GaN, point defect Ga_N, charge 0, spin 1, about C3v symmetry, nucleus: N with 4 Ga at 1.91 to 1.96 Å, 3.28 Å from the atom with the most spin, mean of 3 alike by PBEsol on HSE06 geometries → a_iso(¹⁴N) 1.13 MHz, b(¹⁴N) in A∥ = a + 2b 0.39 MHz, ¹⁴N nuclear quadrupole coupling constant -0.86 MHz, N↑ − N↓ in the atom's Voronoi cell 0.016 electrons
β-Si3N4, point defect Mg_Si, charge 0, spin 1, about Cs symmetry, nucleus: N with 2 Si at 1.73 Å and 1 Mg at 2.02 Å, 3.09 Å from the atom with the most spin by r2SCAN on HSE06 geometries (remark: in a test radical the isotropic part was over 25% off the all-electron value) → a_iso(¹⁴N) 14.5 MHz, b(¹⁴N) in A∥ = a + 2b 12.6 MHz
sinoite (Si2N2O), Al_Si–v_O center, charge 0, spin 1/2, about C1 symmetry, nucleus: N with 2 Si at 1.69 to 1.70 Å and 1 Al at 1.80 Å, 3.88 Å from the atom with the most spin by HSE06 (remark: this charge is never the stable one) → a_iso(¹⁴N) 9.08 MHz, b(¹⁴N) in A∥ = a + 2b 1.43 MHz, ¹⁴N nuclear quadrupole coupling constant -1.78 MHz, asymmetry parameter η 0.54, N↑ − N↓ in the atom's Voronoi cell 0.028 electrons, N_s↑ − N_s↓ in the atom's PAW sphere 0.003 electrons
AlN, v_Al–H_i center, charge -1, spin 1/2, about Cs symmetry, nucleus: N with 4 Al at 1.89 to 1.93 Å, 2.87 Å from the atom with the most spin, mean of 2 alike by PBEsol on HSE06 geometries → a_iso(¹⁴N) 2.81 MHz, b(¹⁴N) in A∥ = a + 2b 2.04 MHz, ¹⁴N nuclear quadrupole coupling constant 0.12 MHz, N↑ − N↓ in the atom's Voronoi cell 0.038 electrons
hexagonal BN, point defect C_B, at the measured lattice, charge 0, spin 1/2, about C3v symmetry, nucleus: N with 3 B at 1.44 to 1.45 Å, 3.24 Å from the atom with the most spin by HSE06 → a_iso(¹⁴N) 0.74 MHz, b(¹⁴N) in A∥ = a + 2b 0.18 MHz, ¹⁴N nuclear quadrupole coupling constant -0.09 MHz, N↑ − N↓ in the atom's Voronoi cell 0.005 electrons